Calculated properties

## adsorbate-free W(110) against non-crystalline Si3N4 with 4.3 NH2 and 4.3 NH per square nanometre, initial uptake of methoxo(methyl)bis(methylcyclopentadienyl)hafnium after the inhibitor 3-hexyne (100 Pa; a full layer wherever it stays), precursor partial pressure 10 Pa
transition-state theory on optB88-vdW//r²SCAN+rVV10 (no better than guessing on published processes) results
remark: r2SCAN+rVV10 missed its lab check on sticking probabilities; first steps on ideal surfaces, not a film's selectivity; one patch of a glass that a learned potential made; the slab has a lower form; this approach missed its lab check on selectivity; uptake on W(110) is rough
log10 of the uptake rate on W(110) over that on Si3N4 (150 °C): -13.1
log10 of the uptake rate on W(110) over that on Si3N4 (250 °C): -10.4
log10 of the uptake rate on W(110) over that on Si3N4 (350 °C): -8.6